Computed values

Compound	Symmetry	System	Functional	Remark	Volume per atom [Å^3/atom]
CrVBi2	P-3m1	+1.6% biaxial strain in the (0001) plane	SevenNet-0 (machine-learned potential)	doubtful: it relaxed to a cell whose proportions differ from the given one's by over 8%	23.4
Mg5ZnO6	P31m	at 20 GPa	DFT-PBEsol	-	9.9